First-principles data

Q: What does HSE give for FrLuS2 in No. 194?
A: The calculated smallest direct gap is 3.266 eV.

Task: estimate the r2SCAN+rVV10 result for Zr4VCr3Ge4 in No. 12 (remark: doubtful: the run may have ended in a false, metastable or unconverged electronic or spin state).
Answer: magnetic moment 0.6 μB/atom

Task: estimate the GGA-PBEsol result for YAu2Ge2 in No. 139 (under 9 GPa pressure).
Answer: density of states within about 0.2 eV of the Fermi level 0.222 states/eV per atom

Q: What does WC give for K3SbS2Se2 in No. 42 (remark: doubtful: it includes the strain energy of another functional's geometry)?
A: The formation energy is -0.9 eV/atom.

Q: What does r2SCAN+D4 give for AuAlS2 in No. 49?
A: The volume is 22 Å³/atom.

Task: estimate the r²SCAN result for In2AlP2As in No. 8.
Answer: calculated smallest direct gap 1.385 eV

Q: What does PBEsol+D3(BJ) give for Ba3SnS4 in No. 25 (under 6 GPa pressure)?
A: The volume is 25 Å³/atom.

Task: estimate the HSE12 result for CsRb5Cl2Br4 in C2/m.
Answer: bulk modulus 13 GPa

Q: What does HISS give for K2Li2SeTe in No. 99 (-2.4% [110] uniaxial strain)?
A: The calculated band gap is 3.6 eV.

Task: estimate the PET-OMat-S (machine-learned potential) result for Co4NiPd3Si4 in No. 121 (in the unit cell of Pt4NiPd3Si4).
Answer: lowest optical phonon at the zone centre (negative if imaginary) -98.35 cm⁻¹

Task: estimate the GGA-PBEsol result for Zr2CuB2 in No. 65.
Answer: formation energy -0.7 eV/atom

Task: estimate the GGA-PBEsol result for NaCa2SbO in No. 123 (remark: doubtful).
Answer: static dielectric constant 24